When the (11-20) face of CoNiCu2 [P3m1, No. 156] (3.7-Å-thick slab) is calculated with HSE (remark: doubtful), the workfunction is 4.3 eV.
When PdPtCu2O4 [P2/m, No. 10] is calculated with optPBE-vdW (remark: doubtful: it includes the strain energy of another functional's geometry), the ΔE_mix vs. R-3m PtCuO2 and R-3m PdCuO2 is -2.773 meV/atom.
When the (110) face of Ru2CoNi2Al5 [P4mm, No. 99] (6.2-Å-thick slab) is calculated with HSE (remark: doubtful: it includes the strain energy of another functional's geometry), the surface energy γ is 2.2 J/m2.
We ran HISS on the (110) face of ZrTa3Ga2 [Fmm2, No. 42] (8.9-Å-thick slab) and found that its N(E) within ~0.2 eV of E_F is 0.542 states/eV per atom.